Simulation summary

| crystal | space group | method | k_film(193 nm) | film refractive index at 193 nm | thickness for OD 3 at 193 nm [nm] |
|---|---|---|---|---|---|
| hexagonal InAuY | P-62m | r2SCAN, with independent particles | 1.77 | 1.36 | 62 |